With r²SCAN+U+rVV10, we obtain for FeO(ClO4) (C2/c) a formation energy per atom of -0.45 eV per atom. Calculations on Pd2Cu3Hg2 (Cmmm) with r²SCAN yield a formation energy per atom of -0.08 eV per atom. Calculations on NaCaSbO4 (P2_1/c) with r²SCAN yield a formation energy per atom of -2.23 eV per atom. With r²SCAN, we obtain for TaW3N6 (Pmn21) a formation energy per atom of -0.68 eV per atom. Calculations on AlGe2As (P222_1) with r²SCAN+rVV10 yield a formation energy per atom of -0.13 eV per atom. With r²SCAN+rVV10, we obtain for Be2Si2BAs5 (I-42d) a formation energy per atom of -0.20 eV per atom. Calculations on Y5Ge4Se14 (P1) with r²SCAN+rVV10 yield a formation energy per atom of -1.29 eV per atom. With r²SCAN+U, we obtain for NiTa2O6 (P42/mnm) a formation energy per atom of -2.79 eV per atom.